First-principles data

monoclinic ScAlO3 (P21/m, No. 11) by r2SCAN => enthalpy of formation -3.56 eV per atom
rhombohedral HfPt2S6 (R-3, No. 148), two-dimensional structure, 3 layers by PET-OMAD-S+D3(BJ) (machine-learned potential) => energy of cleavage 0.73 J m-2
A-type La2O3 by HSE06 => enthalpy of formation -3.59 eV per atom; vs experiment: formation enthalpy = -1793.7 kJ/mol, or -3.7181 eV/atom (A-type hexagonal)
NaAcTe2, (11-20) film, about 9 Å thick ({110} on the underlying cubic axes), with Bi for the outermost Ac by MS0 => IP 5.26 eV
orthorhombic Hf2TiRh2NiAl3 (Amm2, No. 38), In at the Al position (10-fold site), 1 in 9 by r2SCAN => a-axis lattice constant 3.183 angstrom, lattice parameter b 12.47 angstrom, lattice parameter c 7.242 angstrom, mean distance between the dopant and its 2 nearest neighbours 2.567 angstrom, relative change in mean atomic volume 1.148 %
tetragonal Ta3B2 (P4/mbm, No. 127), (101) facet, 4.3 Å film by PBEsol => electronic DOS in a window of about ±0.2 eV centered on the Fermi energy 0.667 states/eV per atom
orthorhombic MnNi5 (Cmmm, No. 65), (100) facet, 5.2 Å film by vdW-DF2 (remark: doubtful: it includes the strain energy of another functional's geometry) => surface energy per unit area 1.73 J m-2
TiMnO4 (Cccm), neutral Ti-on-Mn antisite, 36-atom cell, from the pure elements by r²SCAN+rVV10 (remark: doubtful: it includes the strain energy of another functional's geometry) => E_form -3.72 eV
tetragonal HfAuIn (I4/mmm, No. 139), (110) facet, 4.8 Å film by HSE12 => work function 4.23 eV
monoclinic SnPtO4 (C2/m, No. 12), two-dimensional structure, 3 layers by SevenNet-l3i5+D3(BJ) (machine-learned potential) => energy of cleavage 0.43 J m-2
sigma-Ni2P2O7 (P21/c, No. 14), neutral missing Ni atom, 44-atom cell by r2SCAN (remark: not the ground state) => net spin magnetization integrated over the cell 15.94 Bohr magnetons, largest local spin magnetic moment μ_spin 1.921 Bohr magnetons
tetragonal Ta2Ni9Al (P4/mmm, No. 123), neutral missing Ta atom, 48-atom cell, from the pure elements by r2SCAN => E_form 1.08 eV
monoclinic MgZnGa4Se6Te2 (C2, No. 5) by PBEsol => enthalpy of formation -0.58 eV per atom
hexagonal HfZrCTe (P63mc, No. 186), neutral antisite Te on the Hf sublattice, 32-atom cell by HSEsol => electronic DOS in a window of about ±0.4 eV centered on the Fermi energy 0.227 states/eV per atom
tetragonal Cr3Si4 (I4/mmm, No. 139), (110) facet, 6.4 Å film by r²SCAN+rVV10 => surface energy per unit area 2.16 J m-2
tetragonal InB4PSb4 (I-4, No. 82), neutral interstitial In, 30-atom cell by r2SCAN => largest host-atom relaxation distance 1.069 angstrom